Q: What does r2SCAN-D4//ωB97X-D3(BJ) give for Cr(CO)5⁻ formation through loss of neutral H2O in DEA to gaseous Cr(CO)5(OH2) (remark: not checked against measurements)?
A: The thermochemical threshold energy at 0 K is -1.59 eV.

Task: estimate the TASK on r2SCAN+rVV10 geometries result for 2H-MoS2 (P63/mmc) with a substitutional Re_Mo density of 7.7×10²⁰ cm⁻³ (4.17% of the Mo sublattice) (bulk layered material, ordered neutral dopants, lattice constants fixed at pristine r2SCAN+rVV10 values, SOC neglected) (remark: not checked against measurements).
Answer: dopant scattering potential for electrons (rms matrix element times cell volume, between states 1.32 Å⁻¹ apart and 0.00 eV from the band edge) 85 eV Å³

Q: What does r2SCAN+rVV10 give for WCl5 on alpha-cristobalite SiO2(101) bearing 4.9 surface Si-CH3 groups per nm² (coverage 0.61 per nm², reacted: split into WCH3Cl4 (with CH3 from the surface, unbound) and Cl (on Si), 1 W-Cl bond opened) (remark: not checked against measurements; other products may be lower)?
A: The reactive adsorption energy from the gas (negative if exothermic) is -0.45 eV.

Q: What does DFT-r2SCAN give for Cu incorporated on the Zn sublattice (Cu_{Zn}) in zinc-blende ZnSe in F-43m (lowest-energy structure taken separately for each charge) (remark: not checked against measurements)?
A: The lowest principal value of the elastic dipole (positive if it expands the crystal) (charge 0) is -3.7 eV, the middle principal value of the elastic dipole (positive if it expands the crystal) (charge 0) is -0.7 eV and the highest principal value of the elastic dipole (positive if it expands the crystal) (charge 0) is -0.7 eV.